CdZrBi (P4/nmm) by DFT (r2SCAN) => volume 25.2 A^3/atom
In4RbI5 (No. 87) by PET-OMAD-S (machine-learned potential) => ΔEf -0.72 eV atom⁻¹
NiNbB2 (No. 62), (001) slab, 8.1 Å film by hybrid DFT (HSE06) => density of electronic states g(E) within roughly 0.2 eV on either side of the Fermi level 0.430 states/eV per atom
Cu4PtTa (No. 216) by AM05 => density of electronic states g(E) within roughly 0.4 eV on either side of the Fermi level 0.437 states/eV per atom
MoWS3Se (No. 31), 2D sheet, 1 layer by HSE06+D3 (remark: doubtful) => ionization potential 6.25 eV
ZnLi2Si (No. 216), (110) slab, 4.2 Å film by hybrid DFT (HSE06) => calculated VBM–CBM gap 0.00 eV
Cu2CdSiS4 (Pmn21), Ta substituting for Cd, 1 in 4 by DFT (r2SCAN) => energy of substitution 2.56 eV
CuAl2-type FeGe2, (100) slab, 5.8 Å film by hybrid DFT (HSE06) => work function Φ 4.19 eV
ZrTi3Te8, I substituting for Te (next to 3 Ti) in a sheet, 1 in 24 by r2SCAN+rVV10 => calculated gap between the highest occupied and lowest unoccupied levels 0.000 eV
HfZr3GaSi (C2) by r2SCAN+SOC => density of electronic states g(E) within roughly 0.4 eV on either side of the Fermi level 0.746 states/eV per atom, energy of mixing ΔE_mix (reference states: Zr4GaSi and Hf4GaSi, both in space group I422) 2.709 meV/atom
SrAuZnSi2 (I-4m2), (100) surface, 4.3 Å film by hybrid DFT (HSE06) => density of electronic states g(E) within roughly 0.2 eV on either side of the Fermi level 0.253 states/eV per atom
RhMn3Te8, neutral Mn vacancy in a sheet, 36-atom cell, from the pure elements by MACE-MPA-0 (machine-learned potential) (remark: doubtful) => formation enthalpy 1.95 eV